{"formula": "Ti6GaC5Sb", "sg": "P3m1, No. 156", "xc": "DFT-PBEsol", "volume [Å³ per atom]": 12.0}
{"formula": "AlVO(PO4)", "sg": "C2/c, No. 15", "case": "(20-1) slab", "xc": "DFT-r2SCAN", "ionization energy [eV]": 3.96}
{"formula": "AgCu2VTe4", "sg": "P-42m, No. 111", "xc": "DFT-HSE06", "calculated least direct gap [eV]": 1.31, "calculated band gap with spin-orbit coupling [eV]": 1.06}
{"formula": "Ti7Pd11In2", "sg": "P4/mmm, No. 123", "case": "C interstitial (C_{i})", "xc": "DFT-r2SCAN", "binding energy of one added C atom [eV]": 2.15, "volume that one added C atom takes up [Å³]": 5.1, "change of the cell's net moment with one C atom added [μB]": 0.00}